DFT results

We ran harmonic transition-state theory on optB88-vdW//rev-vdW-DF2 on the elementary step SiH2Cl2* → SiH2Cl* + Cl* on the Si termination of TaSi2(10-12) at 7.9 nm⁻² Br precoverage (slab cell with a surface area of 1.53 nm²) (remark: the same calculation in rev-vdW-DF2 missed its lab check on clean surfaces' barriers; the layer has a lower arrangement that the search missed; the surface itself rearranges; the layer rearranges into a higher form than its reference, and a lower one may exist; may include a further rebuilding of the surface; only an estimate, as no saddle converged) and found that its log10 of the unblocked reaction probability per gas-surface encounter at 300 °C (no blocking by the layer) is -24.1.
We ran harmonic transition-state theory on optB88-vdW//rev-vdW-DF2 on the reaction N2H4* → 2 NH2* on Ru(0001) precovered with 1.3 dmbd per nm² (1.59 nm² cell, dmbd: 2,3-dimethylbutadiene) (remark: the same calculation in rev-vdW-DF2 missed its lab check on clean surfaces' barriers; any barrier to entering the layer is left out) and found that its log10 of the unblocked reaction probability per gas-surface encounter at 300 °C (no blocking by the layer) is 0.0.
We ran harmonic transition-state theory on rev-vdW-DF2 on the reaction SiCl4* → SiCl3* + Cl* on Ru/Si-terminated CsCl-type RuSi(110) precovered with 12.3 O per nm² (0.97 nm² cell) (remark: this method missed its lab check on clean surfaces' barriers; the layer has a lower arrangement that the search missed; the surface itself rearranges; counts from the reactant's rearranged layer; the search may have missed a lower arrangement of the layer; may include a further rebuilding of the surface; only an estimate, as no saddle converged; may be too fast, as any rise to the separated fragments isn't counted; DFT didn't follow the whole path) and found that its log10 of the unblocked reaction probability per gas-surface encounter at 300 °C (no blocking by the layer) is -18.0.
We ran harmonic transition-state theory on RPBE//rev-vdW-DF2 on the elementary step Nb(CH3)3Cl2* → Nb(CH3)3Cl* + Cl* on the Si termination of NbSi2(10-12) at 9.8 nm⁻² H precoverage (slab cell with a surface area of 1.53 nm²) (remark: the saddle has no imaginary mode on a rigid slab; the surface itself rearranges; the layer rearranges into a higher form than its reference, and a lower one may exist; may be too fast, as any rise to the separated fragments isn't counted) and found that its log10 of the unblocked reaction probability per gas-surface encounter at 300 °C (no blocking by the layer) is -22.9.
We ran harmonic transition-state theory on rev-vdW-DF2 on the reaction Al(CH3)2Cl* → Al(CH3)2* + Cl* on Al-terminated RuAl(100) precovered with 1.9 PF3 per nm² (1.07 nm² cell) (remark: this method missed its lab check on clean surfaces' barriers; may be too fast, as any rise to the separated fragments isn't counted) and found that its log10 of the unblocked reaction probability per gas-surface encounter at 300 °C (no blocking by the layer) is 0.0.
We ran harmonic transition-state theory on r2SCAN+rVV10//rev-vdW-DF2 on the reaction SiH2I2* → SiHI2* + H* on Si-terminated C54-TiSi2(111) precovered with 3.9 (Cp) per nm² (slab cell with a surface area of 1.82 nm²) (remark: the same calculation in rev-vdW-DF2 missed its lab check on clean surfaces' barriers; the layer has a lower arrangement that the search missed; the layer rearranges into a higher form than its reference, and a lower one may exist; any barrier to entering the layer is left out; only an estimate, as no saddle converged) and found that its log10 of the unblocked reaction probability per gas-surface encounter at 300 °C (no blocking by the layer) is -10.4.
When the reaction SiH3CH3* → SiH2CH3* + H* on Si-terminated tetragonal MoSi2(112) precovered with 1.8 C6H6 per nm² (1.65 nm² cell) is calculated with harmonic transition-state theory on optB88-vdW//rev-vdW-DF2 (remark: the same calculation in rev-vdW-DF2 missed its lab check on clean surfaces' barriers; any barrier to entering the layer is left out), the log10 of the unblocked reaction probability per gas-surface encounter at 300 °C (no blocking by the layer) is -4.0.
When the reaction Mo(PhEt)2* → Mo(PhEt)* + PhEt* on Mo(321) precovered with 5.4 CO per nm² (1.67 nm² cell, PhEt: ethylbenzene) is calculated with harmonic transition-state theory on RPBE//rev-vdW-DF2 (remark: may be too fast, as any rise to the separated fragments isn't counted), the log10 of the unblocked reaction probability per gas-surface encounter at 300 °C (no blocking by the layer) is -0.6.
We ran harmonic transition-state theory on r2SCAN+rVV10//rev-vdW-DF2 on the reaction CH3CH2I* → C2H5* + I* on Rh(111) precovered with 6.0 Cl per nm² (1.01 nm² cell) (remark: the same calculation in rev-vdW-DF2 missed its lab check on clean surfaces' barriers; any barrier to entering the layer is left out; the slab's lower magnetic state isn't used) and found that its log10 of the unblocked reaction probability per gas-surface encounter at 300 °C (no blocking by the layer) is -2.0.
When SiH2I2(ad) → SiHI2(ad) + H(ad) on Ni/Si-terminated NiSi(111) precovered with PF3 at 2.6 × 10¹⁴ cm⁻² (slab cell with a surface area of 1.16 nm²) is calculated with harmonic transition-state theory on rev-vdW-DF2 (remark: this method missed its lab check on clean surfaces' barriers; the barrier may be too high, as the path starts above the reactants' lowest state; the layer rearranges into a higher form than its reference, and a lower one may exist; any barrier to entering the layer is left out), the log10 of the unblocked reaction probability per gas-surface encounter at 300 °C (no blocking by the layer) is -6.0.
We ran harmonic transition-state theory on rev-vdW-DF2 on the reaction Ir(hfac)(CO)2* → Ir(hfac)(CO)* + CO* on Ir(111) precovered with 7.4 Si per nm² (1.61 nm² cell, hfac: hexafluoroacetylacetonate) (remark: this method missed its lab check on clean surfaces' barriers; the barrier may be too high, as the path starts above the reactants' lowest state; may be too fast, as any rise to the separated fragments isn't counted) and found that its log10 of the reactive sticking coefficient at 300 °C is 0.0.
When WOCl4(ads) → WCl4(ads) + O(ads) on Si-terminated tetragonal WSi2(112), CH3-precovered at 4.8 nm⁻² (slab cell with a surface area of 1.24 nm²) is calculated with harmonic transition-state theory on RPBE//rev-vdW-DF2 (remark: may be too fast, as any rise to the separated fragments isn't counted), the log10 of the unblocked reaction probability per gas-surface encounter at 300 °C (no blocking by the layer) is -25.5.
When SiCl4(ads) → SiCl3(ads) + Cl(ads) over EtCp-precovered (1.9 per nm²) Co/Si-terminated CoSi(100) (slab cell with a surface area of 1.56 nm²) is calculated with harmonic transition-state theory on RPBE//rev-vdW-DF2 (remark: any barrier to entering the layer is left out; DFT didn't follow the whole path; may be too fast, as any rise to the separated fragments isn't counted), the log10 of the unblocked reaction probability per gas-surface encounter at 300 °C (no blocking by the layer) is -14.8.
When the reaction TiCl4* → TiCl3* + Cl* on Al-terminated γ-TiAl(110) precovered with 8.8 Cl per nm² (1.37 nm² cell) is calculated with harmonic transition-state theory on RPBE//rev-vdW-DF2 (remark: the layer has a lower arrangement that the search missed; the surface itself rearranges; the layer rearranges into a higher form than its reference, and a lower one may exist; the search may have missed a lower arrangement of the layer; may include a further rebuilding of the surface; the layer is metastable; only an estimate, as no saddle converged; may be too fast, as any rise to the separated fragments isn't counted), the log10 of the unblocked reaction probability per gas-surface encounter at 300 °C (no blocking by the layer) is -47.0.
When the reaction Ni(CH2CHCH2)(Cp)* → Ni(Cp)* + CH2CHCH2* on Ni-terminated δ-Ni2Si(100) (axes b < a < c) precovered with 1.9 CH2CHCH2 per nm² (slab cell with a surface area of 1.05 nm²) is calculated with harmonic transition-state theory on RPBE//rev-vdW-DF2 (remark: the layer rearranges into a higher form than its reference, and a lower one may exist; no saddle was found on the path; may be too fast, as any rise to the separated fragments isn't counted), the log10 of the unblocked reaction probability per gas-surface encounter at 300 °C (no blocking by the layer) is -12.8.
When Si2Cl6* → SiCl2SiCl3* + Cl* on Si-terminated NiSi2(111) with 15.6 Si/nm² preadsorbed (slab cell with a surface area of 1.15 nm²) is calculated with harmonic transition-state theory on RPBE//rev-vdW-DF2 (remark: may be too fast, as any rise to the separated fragments isn't counted), the log10 of the reactive sticking coefficient at 300 °C is -18.2.
When the reaction Cu(P(CH3)3)(acac)* → Cu(P(CH3)3)* + acac* on Al-terminated θ-CuAl2(001) precovered with 1.6 acac per nm² (1.83 nm² cell, acac: acetylacetonate) is calculated with harmonic transition-state theory on rev-vdW-DF2 (remark: this method missed its lab check on clean surfaces' barriers; the layer rearranges into a higher form than its reference, and a lower one may exist; any barrier to entering the layer is left out; only an estimate, as no saddle converged; may be too fast, as any rise to the separated fragments isn't counted), the log10 of the unblocked reaction probability per gas-surface encounter at 300 °C (no blocking by the layer) is 0.0.
When the reaction I2* → 2 I* on Si-terminated MnP-type RhSi(011) (axes b < a < c) precovered with 8.8 Cl per nm² (slab cell with a surface area of 1.58 nm²) is calculated with harmonic transition-state theory on rev-vdW-DF2 (remark: this method missed its lab check on clean surfaces' barriers; the saddle has no imaginary mode on a rigid slab; any barrier to entering the layer is left out), the log10 of the unblocked reaction probability per gas-surface encounter at 300 °C (no blocking by the layer) is -2.5.
When SiH2Cl2(ads) → SiHCl2(ads) + H(ads) on Si-terminated CoSi2(111) at a Cp precoverage of 4.0 nm⁻² (slab cell with a surface area of 1.49 nm²) is calculated with harmonic transition-state theory on RPBE//rev-vdW-DF2 (remark: the layer has a lower arrangement that the search missed; the layer rearranges into a higher form than its reference, and a lower one may exist), the log10 of the unblocked reaction probability per gas-surface encounter at 300 °C (no blocking by the layer) is -22.4.
We ran harmonic transition-state theory on r2SCAN+rVV10//rev-vdW-DF2 on the reaction Ni(iPr-amd)2* → Ni(iPr-amd)* + iPr-amd* on Al/Ni-terminated NiAl(110) precovered with 2.4 CH3 per nm² (1.64 nm² cell, iPr-amd: N,N'-diisopropylacetamidinate) (remark: the same calculation in rev-vdW-DF2 missed its lab check on clean surfaces' barriers; any barrier to entering the layer is left out; only an estimate, as no saddle converged; may be too fast, as any rise to the separated fragments isn't counted) and found that its log10 of the unblocked reaction probability per gas-surface encounter at 300 °C (no blocking by the layer) is 0.0.